Sc-doped, O-deficient anatase TiO2 (2 Sc_Ti + 1 V_O in 24 f.u.), lowest arrangement found, stress-free, space group Pmm2, the ideal anatase cell's axes a ≤ b, single domain at 0 K and fixed strain
functional: r2SCAN+rVV10 with PBEsol's Born charges and ε∞
remark: this method missed its lab check
εr along a between E = −1 and +1 MV/cm: 58.4
a-axis polarisation induced by a field of 1 MV/cm: 5.09 μC/cm²
capacitive energy density at an a-axis electric field of 1 MV/cm: 2.49 J/cm³

rutile-type TiO2 with 2 Ga on the Ti sublattice and 2 Cl on the O sublattice per 8-formula-unit cell, lowest-energy config. found, zero-stress cell, s.g. Cm, ideal-rutile axes a ≤ b, monodomain, const. strain, 0 K
functional: PBEsol
remark: the same calculation in r2SCAN+rVV10 missed its lab check; the cell is polar, so this may be a frozen ferroelectric's response; undoped rutile TiO2 comes out much too soft
c-axis large-signal dielectric constant κ for a ±1 MV/cm field swing: 44.7
induced polarization P_ind at E = 1 MV/cm (along c, stiffer polarity): 3.87 μC/cm²
U_stored (1 MV/cm, E ∥ c, stiffer polarity): 1.93 J/cm³
change in c-axis polarization on applying 1 MV/cm along c with the softer polarity: 3.88 μC/cm²
stored energy density W at E = 1 MV/cm (E ∥ c, softer sense): 1.93 J/cm³

TiO2 in its rutile form, (100) film at -3% biaxial strain, space group Pnnm, the ideal rutile cell's axes, single domain at 0 K and fixed strain
functional: r2SCAN+rVV10 with PBEsol's Born charges and ε∞
remark: this method missed its lab check; undoped rutile TiO2 comes out much too soft
through-thickness large-signal dielectric constant κ for a ±1 MV/cm field swing: 176
out-of-plane induced polarization at 1 MV/cm: 15.46 μC/cm²
capacitive energy density at 1 MV/cm (E ⊥ film plane): 7.33 J/cm³

perovskite-phase SrTiO3 with Ba occupying 3 of the Sr sites in 8 formula units, one quasi-random cell, stress-free, space group Cm, pseudocubic axes a ≤ b ≤ c, single domain at 0 K and fixed strain
functional: r2SCAN+rVV10 with PBEsol's Born charges and ε∞
remark: this method missed its lab check; seems to include a switch that may be irreversible; the cell is polar, so this may be a frozen ferroelectric's response; omits the quantum motion that keeps real SrTiO3 non-polar
εr along a between E = −1 and +1 MV/cm: 261
ΔPa at E = 1 MV/cm (stiffer polarity): 7.83 μC/cm²
capacitive energy density at an a-axis electric field of 1 MV/cm with the stiffer polarity: 3.43 J/cm³
polarization change ΔP along a under 1 MV/cm applied in the dielectrically softer sense: 38.25 μC/cm²
volumetric energy density on charging to 1 MV cm⁻¹ in the dielectrically softer sense along a: 3.74 J/cm³

TiO2:In,H (rutile, 1 In_Ti + 1 H_i in 8 f.u.), lowest-energy configuration found, relaxed to zero stress, space group P1, ideal rutile axes with a ≤ b, single domain at 0 K and constant strain
functional: r2SCAN+rVV10 with PBEsol's Born charges and ε∞
remark: this method missed its lab check; undoped rutile TiO2 comes out much too soft
εr along a between E = −1 and +1 MV/cm: 86.0
ΔPa at E = 1 MV/cm (stiffer polarity): 7.10 μC/cm²
capacitive energy density at an a-axis electric field of 1 MV/cm with the stiffer polarity: 3.43 J/cm³
polarization change ΔP along a under 1 MV/cm applied in the dielectrically softer sense: 7.96 μC/cm²
volumetric energy density on charging to 1 MV cm⁻¹ in the dielectrically softer sense along a: 3.98 J/cm³

rutile TiO2 supercell (8 formula units) with 1 In and 1 P substituting for Ti atoms, lowest-energy config. found, zero-stress cell, s.g. Cm, ideal-rutile axes a ≤ b, monodomain, const. strain, 0 K
functional: r2SCAN+rVV10 with PBEsol's Born charges and ε∞
remark: this method missed its lab check; the field probably drives it into or near another form; the cell is polar, so this may be a frozen ferroelectric's response; undoped rutile TiO2 comes out much too soft
effective k value along b over ±1 MV/cm: 138
electric-field-induced polarisation at 1 MV/cm along the stiffer of +b and −b: 7.69 μC/cm²
energy-storage density W at E = 1 MV/cm (E ∥ b, stiffer polarity): 3.63 J/cm³
P_ind along b at 1 MV/cm (softer field polarity): 16.61 μC/cm²
dielectric energy density at 1 MV/cm applied in the more easily polarised sense of the b axis: 9.16 J/cm³

Mg-substituted rutile TiO2 (8-f.u. supercell, 1 Mg_Ti, 1 oxygen vacancy), most stable structure found, P1 symmetry, monodomain (101) film epitaxially constrained to IrO2, axes referred to ideal rutile, evaluated at fixed strain and 0 K
functional: LDA
remark: the same calculation in r2SCAN+rVV10 missed its lab check; for one orientation of the dopants; the cell is polar, so this may be a frozen ferroelectric's response; undoped rutile TiO2 comes out much too soft
through-thickness large-signal dielectric constant κ for a ±1 MV/cm field swing: 70.4
induced out-of-plane polarisation at a field of 1 MV/cm, in the stiffer sense: 6.03 μC/cm²
energy-storage density W at 1 MV/cm normal to the film in the stiffer sense: 2.97 J/cm³

perovskite compound CaZrO3, (001)-oriented film under -1% biaxial strain, space group P21/m, pseudocubic axes with a ≤ b, single domain, 0 K, constant strain
functional: PBEsol
remark: not checked against measurements
through-thickness large-signal dielectric constant κ for a ±1 MV/cm field swing: 35.2
out-of-plane induced polarization at 1 MV/cm: 3.03 μC/cm²
capacitive energy density at 1 MV/cm (E ⊥ film plane): 1.49 J/cm³

In-doped, O-deficient anatase TiO2 (2 In_Ti + 1 V_O in 12 f.u.), space group P1, lowest-energy configuration sampled, fully relaxed at zero pressure, a ≤ b in the parent anatase frame, single domain, strain held fixed, 0 K
functional: r2SCAN+rVV10 with PBEsol's Born charges and ε∞
remark: this method missed its lab check
εr along a between E = −1 and +1 MV/cm: 38.7
ΔPa at E = 1 MV/cm (stiffer polarity): 3.28 μC/cm²
capacitive energy density at an a-axis electric field of 1 MV/cm with the stiffer polarity: 1.62 J/cm³
polarization change ΔP along a under 1 MV/cm applied in the dielectrically softer sense: 3.39 μC/cm²
volumetric energy density on charging to 1 MV cm⁻¹ in the dielectrically softer sense along a: 1.70 J/cm³

rutile-structured TiO2 with Ti-site Si substitution (1 in 8 f.u.), (001) film at +2% biaxial strain, space group C2, the ideal rutile cell's axes a ≤ b, single domain at 0 K and fixed strain
functional: r2SCAN+rVV10 with PBEsol's Born charges and ε∞
remark: this method missed its lab check; functionals disagree on how polar it is; the cell is polar, so this may be a frozen ferroelectric's response; undoped rutile TiO2 comes out much too soft
through-thickness large-signal dielectric constant κ for a ±1 MV/cm field swing: 93.9
out-of-plane induced polarization at 1 MV/cm: 8.22 μC/cm²
capacitive energy density at 1 MV/cm (E ⊥ film plane): 4.09 J/cm³

perovskite CaTiO3 with 2 Y for Ti and 1 O vacancy in 8 formula units, lowest arrangement found, stress-free, space group P1, pseudocubic axes a ≤ b ≤ c, single domain at 0 K and fixed strain
functional: LDA
remark: the same calculation in r2SCAN+rVV10 missed its lab check; the cell is polar, so this may be a frozen ferroelectric's response; r2SCAN+rVV10 overestimates undoped CaTiO3's permittivity
effective k value along b over ±1 MV/cm: 48.4
electric-field-induced polarisation at 1 MV/cm along the stiffer of +b and −b: 3.95 μC/cm²
energy-storage density W at E = 1 MV/cm (E ∥ b, stiffer polarity): 1.98 J/cm³
P_ind along b at 1 MV/cm (softer field polarity): 4.45 μC/cm²
dielectric energy density at 1 MV/cm applied in the more easily polarised sense of the b axis: 2.32 J/cm³

perovskite CaTiO3 supercell of 8 formula units with 1 Ca vacancy and 1 O vacancy, lowest-energy config. found, stress = 0, SG Pm, pseudocubic a ≤ b ≤ c, single domain, 0 K, const. strain
functional: LDA
remark: the same calculation in r2SCAN+rVV10 missed its lab check; functionals give different space groups; the cell is polar, so this may be a frozen ferroelectric's response; r2SCAN+rVV10 overestimates undoped CaTiO3's permittivity
c-axis large-signal dielectric constant κ for a ±1 MV/cm field swing: 119
P_ind along c (E = 1 MV/cm): 10.48 μC/cm²
stored energy density U under an electric field of 1 MV/cm along c: 3.99 J/cm³

Ruddlesden-Popper phase Sr3Ti2O7, (001) film biaxially strained by 0%, I4/mmm structure, indexed on the parent RP cell with a ≤ b, single domain, clamped at constant strain, 0 K
functional: LDA
remark: the same calculation in r2SCAN+rVV10 missed its lab check
through-thickness large-signal dielectric constant κ for a ±1 MV/cm field swing: 27.0
out-of-plane induced polarization at 1 MV/cm: 2.30 μC/cm²
capacitive energy density at 1 MV/cm (E ⊥ film plane): 1.15 J/cm³

TiO2:Al,H (rutile, 1 Al_Ti + 1 H_i in 8 f.u.), (110) layer lattice-matched by strain to MoO2, lowest in energy of the arrangements tried, space group P1, parent rutile cell axes with a ≤ b, single domain under constant strain at 0 K
functional: r2SCAN+rVV10 with PBEsol's Born charges and ε∞
remark: this method missed its lab check; undoped rutile TiO2 comes out much too soft
through-thickness large-signal dielectric constant κ for a ±1 MV/cm field swing: 50.2
induced out-of-plane polarisation at a field of 1 MV/cm, in the stiffer sense: 4.05 μC/cm²
energy-storage density W at 1 MV/cm normal to the film in the stiffer sense: 1.98 J/cm³

cell of 16 MgO formula units in the NaCl structure with 1 Be substituting for Mg, SG R3m, relaxed to stress = 0, apc ≤ bpc ≤ cpc, 1 domain, 0 K, const. strain
functional: LDA
remark: not checked against measurements; r2SCAN+rVV10 misses the rise in permittivity seen in real (Be,Mg)O films
c-axis large-signal dielectric constant κ for a ±1 MV/cm field swing: 9.95
induced polarization P_ind at E = 1 MV/cm (along c, stiffer polarity): 0.79 μC/cm²
U_stored (1 MV/cm, E ∥ c, stiffer polarity): 0.40 J/cm³
change in c-axis polarization on applying 1 MV/cm along c with the softer polarity: 0.80 μC/cm²
stored energy density W at E = 1 MV/cm (E ∥ c, softer sense): 0.40 J/cm³

cell of 16 MgO formula units in the NaCl structure with 4 Be substituting for Mg, one quasi-random cell, (001) film clamped to the lattice of TiN, space group P1, pseudocubic axes a ≤ b, single domain at 0 K and fixed strain
functional: LDA
remark: not checked against measurements; r2SCAN+rVV10 misses the rise in permittivity seen in real (Be,Mg)O films
through-thickness large-signal dielectric constant κ for a ±1 MV/cm field swing: 9.25
induced out-of-plane polarisation at a field of 1 MV/cm, in the stiffer sense: 0.73 μC/cm²
energy-storage density W at 1 MV/cm normal to the film in the stiffer sense: 0.36 J/cm³

anatase-phase TiO2 with 2 Ti replaced by Sc and 2 O replaced by F in a cell of 8 formula units, minimum-energy configuration among those examined, no residual stress, sp. gr. C2/m, anatase parent-cell axes (a ≤ b), monodomain at constant strain and 0 K
functional: PBEsol
remark: the same calculation in r2SCAN+rVV10 missed its lab check
effective k value along b over ±1 MV/cm: 43.3
field-induced polarization along b at 1 MV/cm: 3.75 μC/cm²
charged energy density for a b-axis field of 1 MV/cm: 1.86 J/cm³

TiO2:Sc (anatase, 3 Sc_Ti and 1 Sc_int in 12 formula units), space group P1, lowest-energy configuration sampled, fully relaxed at zero pressure, a ≤ b in the parent anatase frame, single domain, strain held fixed, 0 K
functional: r2SCAN+rVV10 with PBEsol's Born charges and ε∞
remark: this method missed its lab check; seems to include a switch that may be irreversible; the cell is polar, so this may be a frozen ferroelectric's response
effective k value along b over ±1 MV/cm: 95.7
electric-field-induced polarisation at 1 MV/cm along the stiffer of +b and −b: 4.82 μC/cm²
energy-storage density W at E = 1 MV/cm (E ∥ b, stiffer polarity): 2.20 J/cm³
P_ind along b at 1 MV/cm (softer field polarity): 11.94 μC/cm²
dielectric energy density at 1 MV/cm applied in the more easily polarised sense of the b axis: 2.78 J/cm³

a (110) superlattice of rutile TiO2 and SnO2, 2 and 1 cation planes in turn, stress-free, space group P2/m, the ideal rutile cell's axes a ≤ b, single domain at 0 K and fixed strain
functional: LDA
remark: the same calculation in r2SCAN+rVV10 missed its lab check; the rutile cell can't hold a distortion that may lower it; undoped rutile TiO2 comes out much too soft
dielectric constant perpendicular to the layers from a finite difference between ±1 MV/cm: 34.2
dielectric polarisation induced along the layer normal by a 1 MV cm⁻¹ field: 2.94 μC/cm²
energy storage density at 1 MV/cm perpendicular to the layers: 1.47 J/cm³

In-doped SrTiO3 perovskite with 1 In on Ti sites and 1 interstitial hydrogen per 8 f.u., stress-free P1 cell, most stable ordering found, pseudocubic frame with a ≤ b ≤ c, single-domain state at 0 K, strain held fixed
functional: LDA
remark: the same calculation in r2SCAN+rVV10 missed its lab check; the cell is polar, so this may be a frozen ferroelectric's response; omits the quantum motion that keeps real SrTiO3 non-polar
effective k value along b over ±1 MV/cm: 89.4
electric-field-induced polarisation at 1 MV/cm along the stiffer of +b and −b: 7.51 μC/cm²
energy-storage density W at E = 1 MV/cm (E ∥ b, stiffer polarity): 3.39 J/cm³
P_ind along b at 1 MV/cm (softer field polarity): 8.15 μC/cm²
dielectric energy density at 1 MV/cm applied in the more easily polarised sense of the b axis: 3.75 J/cm³

perovskite superlattice with SrTiO3 and LaAlO3 layered parallel to the (110) plane, 3 and 1 cation planes in turn, stress-free, space group Pmma, pseudocubic axes a ≤ b, single domain at 0 K and fixed strain
functional: r2SCAN+rVV10 with PBEsol's Born charges and ε∞
remark: this method missed its lab check; omits the quantum motion that keeps real SrTiO3 non-polar
dielectric constant perpendicular to the layers from a finite difference between ±1 MV/cm: 88.5
dielectric polarisation induced along the layer normal by a 1 MV cm⁻¹ field: 7.75 μC/cm²
energy storage density at 1 MV/cm perpendicular to the layers: 3.80 J/cm³

anatase cell of 8 TiO2 units with 2 of its titanium atoms replaced by cerium, stress-free P-1 structure, single quasirandom configuration, ideal anatase frame with a ≤ b, single-domain state at fixed strain and 0 K
functional: PBEsol
remark: the same calculation in r2SCAN+rVV10 missed its lab check; the anatase cell is partly reconstructed
effective k value along b over ±1 MV/cm: 86.2
field-induced polarization along b at 1 MV/cm: 7.54 μC/cm²
charged energy density for a b-axis field of 1 MV/cm: 3.60 J/cm³

rock-salt MgO, (111) film at 0% biaxial strain, space group Fm-3m, pseudocubic axes a ≤ b ≤ c, single domain at 0 K and fixed strain
functional: r2SCAN+rVV10 with PBEsol's Born charges and ε∞
remark: not checked against measurements; r2SCAN+rVV10 misses the rise in permittivity seen in real (Be,Mg)O films
through-thickness large-signal dielectric constant κ for a ±1 MV/cm field swing: 9.49
out-of-plane induced polarization at 1 MV/cm: 0.75 μC/cm²
capacitive energy density at 1 MV/cm (E ⊥ film plane): 0.38 J/cm³

perovskite SrTiO3 supercell of 8 formula units with 1 Ti replaced by Sr and 1 O removed, stress-free P1 cell, most stable ordering found, pseudocubic frame with a ≤ b ≤ c, single-domain state at 0 K, strain held fixed
functional: LDA
remark: the same calculation in r2SCAN+rVV10 missed its lab check; the field probably drives it into or near another form; the cell is polar, so this may be a frozen ferroelectric's response; omits the quantum motion that keeps real SrTiO3 non-polar
effective k value along b over ±1 MV/cm: 74.0
electric-field-induced polarisation at 1 MV/cm along the stiffer of +b and −b: 4.46 μC/cm²
energy-storage density W at E = 1 MV/cm (E ∥ b, stiffer polarity): 2.10 J/cm³
P_ind along b at 1 MV/cm (softer field polarity): 8.47 μC/cm²
dielectric energy density at 1 MV/cm applied in the more easily polarised sense of the b axis: 4.95 J/cm³